Computed values

| Formula | Case | Functional | Remark | Result |
|---|---|---|---|---|
| O vacancy next to 2 substitutional N on 2 neighboring O sites, near the interface of amorphous HfO2 on amorphous InGa3Zn2O8 | at a depth of 0.2 Å in amorphous HfO2 from interface 1 | r2SCAN | one site in one model; the glass itself may hold the carrier; includes a wider rearrangement of the stack; the defect moves or rebonds away from this site; a nearby site is lower; a lower state of another sort isn't counted; the same calculation in HSE06 missed its lab check | transition level above valence band of amorphous InGa3Zn2O8 (+5/+3) 0.52 eV |
| interstitial C atom in the vicinity of the a-Al2O3/a-InGa3Zn2O8 interface | 0.8 Å into the amorphous InGa3Zn2O8 from interface 2, bonded to 1 Ga + 2 O at charge +2, bonded to 1 Ga + 1 In + 1 O at charge 0 | r2SCAN | one site in one model; one charge is only metastable; includes a wider rearrangement of the stack; the same calculation in HSE06 missed its lab check | transition level above valence band of amorphous InGa3Zn2O8 (+2/+1) 3.07 eV |